Simulation summary

Q: What does r2SCAN+D3(BJ) give for cadmium germanium nitride(110) surface in I-42d, no. 122 (thickness t = 3.5 Å)?
A: The theoretical direct gap E_g,dir is 2.037 eV.

Task: estimate the HISS result for NaO2Br(010) surface in P21/c, no. 14 (thickness t = 11.3 Å).
Answer: theoretical direct gap E_g,dir 4.521 eV